First-principles data

[Cd(C3H3O4)(H2O)5]+ in water, octahedral, singlet, ligand bound by 1 carboxyl O, protonated at carboxyl O; ligand, in any protonation state: malonate
functional: B3LYP-D4/C-PCM with no outer waters
maximum harmonic frequency ω_max: 3827 cm⁻¹

bixbyite In2O3 (space group Ia-3), Mg on In's site next to Mg on In's site, charge -1, spin 1/2, on the In site with 6 O at a mean 2.18 Å and the In site with 6 O at a mean 2.19 Å, about C1 symmetry, nucleus: O with 2 Mg at 2.10 to 2.26 Å and 1 In at 2.27 Å, with the most spin
functional: r2SCAN on HSE06 geometries
remark: this charge is never the stable one; in a test radical the isotropic part was over 25% off the all-electron value
¹⁷O Fermi contact term: -89.8 MHz
anisotropic part b of the ¹⁷O hyperfine interaction (A∥ = a_iso + 2b): -109 MHz

near-interface C dangling bond with three Si neighbours in SiO2 on the polar 4H-SiC surfaces, 0.8 Å into the 4H-SiC from interface 2, the C face, (000-1), of 4H-SiC against SiO2, total charge 0, reaction: C-H + NH3 → C-NH2 + H2
functional: HSE06 + transition-state theory with a kT/h prefactor
remark: one path at one site in one model; an end point may not be fully relaxed; not checked against measurements
base-10 logarithm of the zero-point-corrected forward rate in s⁻¹ at 125 °C: -47.7
base-10 logarithm of the zero-point-corrected forward rate in s⁻¹ at 400 °C: -22.7
decadic logarithm of the ZPVE-corrected rate constant of the reverse reaction in s⁻¹ at 125 °C: -29.8
decadic logarithm of the ZPVE-corrected rate constant of the reverse reaction in s⁻¹ at 400 °C: -12.1

cubic C (space group No. 227), B(C)–B(C) complex, charge -1, spin 1/2, about D3d symmetry
functional: PBEsol on HSE06 geometries
integrated spin density summed over all B sites: 0.54 electrons
integrated spin density summed over all C sites: 0.46 electrons

Ca-Nb co-doped m-ZrO2 (P21/c), 6.25 cat% Ca and 12.5 cat% Nb, stress-free, one quasi-random Zr26Nb4Ca2O64 cell
functional: LDA
remark: not checked against measurements
direction-averaged optical permittivity: 5.42

gaseous PdCpH, name: (cyclopentadienyl)hydridopalladium
functional: binary-encounter-Bethe (BEB) theory on Hartree-Fock orbitals with an ωB97M-V threshold
remark: not checked against measurements
maximum of the total ionization cross section σ_ion(E) for electron collisions: 16.7 Å²
electron energy at the peak of the ionisation cross section: 76 eV

reaction Ir(acac)(CO)2* → Ir(acac)(CO)* + CO* on Ir(211) precovered with 7.7 CO per nm², 1.82 nm² cell, acac: acetylacetonate
functional: harmonic transition-state theory on rev-vdW-DF2
remark: this method missed its lab check on clean surfaces' barriers; may be too fast, as any rise to the separated fragments isn't counted
log10 of the probability of reaction per impinging gas molecule at 300 °C, provided the layer does not block it: 0.0

Mo_3 cluster on TiN(111) with NH at 100% of the next-layer N sites, unreacted with the surface
functional: r2SCAN+rVV10
remark: this method missed its lab check; rests on an intact structure that is metastable against reacting with the surface; an idealized termination
energy of the non-flat (heaped or upright) geometry referenced to the flat-lying geometry: -0.33 eV

Ge (Fd-3m) with Zn on 1.56% of the Ge sites (6.8×10²⁰ cm⁻³), periodic array of neutral dopants, at the undoped r2SCAN lattice, no spin-orbit coupling, conduction band edge taken at L
functional: TASK on r2SCAN geometries
remark: not checked against measurements
hole Fermi energy (E_v − E_F) with the acceptors replaced by host atoms and their holes compensated by jellium: 0.539 eV

reactant adduct in the vapor-phase ligand-exchange step GaH2(C2H5) + BH3 → GaH3 + BH2CH2CH3, singlet
functional: PW6B95-D3(BJ)//ωB97X-D3(BJ)
remark: not checked against measurements
relative enthalpy ΔH at 298 K (isolated reactants taken as zero): -154.3 kJ/mol

a-In–Ga–Zn–O with cation ratio In:Ga:Zn = 2:1:3, O atom (of those within 4 Å) whose 1s level changes most at an O vacancy (charge 0)
functional: r2SCAN ΔSCF
remark: not checked against measurements; a learned potential made the glass; some sites may ionize in a larger cell; some sites include a lasting rearrangement of the glass
mean O 1s core-level binding-energy shift over the 5 sites bonded to 1 In, 1 Ga and 2 Zn (relative to the O mean in the defect-free film): 0.32 eV

gas-phase dissociative ionization e⁻ + MoCpH(CO) → MoCpH⁺ + CO + 2 e⁻
functional: CCSD(T)//ωB97X-D3(BJ)
remark: not checked against measurements; some of this molecule's thresholds have a large triples correction
thermochemical reaction threshold ΔE(0 K): 8.26 eV

amorphous In-Zn-O with In:Zn = 1:3, O atom (bonded to 1 In and 3 Zn at 1.90 to 2.17 Å), defect-free, quenched sample 5
functional: r2SCAN with semicore states
remark: such values missed their lab check; a learned potential made the glass
¹⁷O C_Q: 1.05 MHz

Sc/F co-substituted polar orthorhombic Hf0.5Zr0.5O2, Sc at 3.12% of the cation sublattice and F at 1.56% of the anion sublattice, stress-free, one quasi-random Zr16Hf15ScO63F cell
functional: LDA
remark: not checked against measurements
direction-averaged optical permittivity: 5.29

OH/H-terminated Ge(100)-(2×1) (one of each per dimer, all OH on one side of the row), etch step (*Ge)2(*GeH)Ge(OH) + HCl(g) → (*Ge)(*GeH)GeCl(OH) + *GeH (HCl breaking the Ge-Ge back bond), at the Ge that starts bonded to O at 1.80, Ge at 2.44, Ge at 2.45 and Ge at 2.52 Å, whose 2.45 Å bond breaks, 1.28 nm² cell
functional: rev-vdW-DF2//r2SCAN+rVV10
remark: not checked against measurements
E(product) − E(separated reactants): -0.15 eV
reaction energy from separated reactants to product at the most favorable site found: -0.24 eV

amorphous HfO2 with 6.7 OH per nm², C atom (bonded to 2 F, and to O and Hf of the surface) of intact adsorbed CF2, coverage 0.84 per nm²
functional: PBEsol ΔSCF on r2SCAN+rVV10 geometries
remark: its lab check passed, but had no case like this; one small patch, and a learned potential made the glass; partly dissociated, with a bond stretched by over 18%; at best metastable, as a reacted form is lower; a bond of the surface opens
BE(C 1s) relative to E_vac of the surface prior to adsorption (single-line experimental calibration): 292.95 eV